{"formula": "extra O atom at an interstitial site near the amorphous Al2O3/amorphous InGaZn4O7 interface", "case": "d = 4.4 Å from interface 1 into a-Al2O3, bonding: 3 Al (q = +2), 4 Al (q = -2)", "xc": "hybrid DFT (HSE06)", "remark": "one site in one model", "net spin polarization N↑ − N↓ in charge state -1 [Bohr magnetons]": 1, "nearest-neighbor distance of the O atom, to Al, charge state -1 [Å]": 1.873, "IAO charge on the oxygen atom (q = -1) [e]": -0.62, "Hirshfeld spin on the main spin-bearing atom, O, q = -1 [Bohr magnetons]": 0.54}
{"formula": "interstitial H in the Al2O3/Ge(001) interface region", "case": "2.2 Å into the amorphous Al2O3 from interface 2, the lower (001) face of Ge against Al2O3, bonded to 1 O at charge +1, bonded to 1 O at charge -1", "xc": "hybrid DFT (HSE06)", "remark": "one site in one model; the H stays a proton, with its electrons on the stack's own atoms", "net spin polarization N↑ − N↓ in charge state 0 [Bohr magnetons]": 1, "nearest-neighbor distance of the H atom, to O, charge state 0 [Å]": 0.978, "IAO charge on the hydrogen atom (q = 0) [e]": 0.40, "Hirshfeld spin on the main spin-bearing atom, Ge, q = 0 [Bohr magnetons]": 0.32}
{"formula": "extra O atom at the dangling bond of a C atom bound to three Si atoms near the interface of SiO2 on the (0001) and (000-1) faces of 4H-SiC", "case": "0.9 Å deep in 4H-SiC, interface 2, C-face (000-1) 4H-SiC/SiO2", "xc": "hybrid DFT (HSE06)", "remark": "one site in one model", "net spin polarization N↑ − N↓ in charge state 0 [Bohr magnetons]": 1, "nearest-neighbor distance of the O atom, to C, charge state 0 [Å]": 1.327, "IAO charge on the oxygen atom (q = 0) [e]": -0.38, "Hirshfeld spin on the main spin-bearing atom, O, q = 0 [Bohr magnetons]": 0.57}
{"formula": "Se vacancy decorated with Cl near the amorphous HfO2/monolayer WSe2 interface", "case": "d = 1.6 Å from interface 1 into ML WSe2", "xc": "HSE06+D3(BJ)", "remark": "one site in one model; its depth differs with its charge", "net spin polarization N↑ − N↓ in charge state -2 [Bohr magnetons]": 1, "nearest-neighbor distance of the Cl atom, to Hf, charge state -2 [Å]": 2.388, "IAO charge on the chlorine atom (q = -2) [e]": -0.42, "Hirshfeld spin on the main spin-bearing atom, W, q = -2 [Bohr magnetons]": 0.63}